DFT results

Formula	System	Method	Principal ¹³C hyperfine value (smallest in size) [MHz]	Principal ¹³C hyperfine value (middle in size) [MHz]	Principal ¹³C hyperfine value (largest in size) [MHz]	Core-polarization part of the isotropic ¹³C hyperfine coupling [MHz]
diamond (C)	(As_C + Cᵢ) complex, charge +2, spin 1/2, about Cs symmetry, nucleus: C with 4 C at 1.48 to 1.58 Å, 2.2 Å from the atom with the most spin, mean of 2 alike	DFT-HSE06	22.6	23.3	30.8	-1.49